At the PBEsol level, the (010) surface of Mg5VRh6 in Cmmm (19.4 Å film) shows a vacuum work function of 4.0 eV.

At the PBEsol level, LaY2AlC in P4/mmm shows a density of states within about 0.4 eV of the Fermi energy of 0.609 states/eV per atom.

According to PBEsol, the (10-10) surface of scandium monosulfide in P63/mmc (d_slab = 6.1 Å) has a surface energy γ of 1.0 J m⁻².

According to r2SCAN, LiLa2TaO6 in R-3 (remark: doubtful) has an electron band mass of 1.89 m0.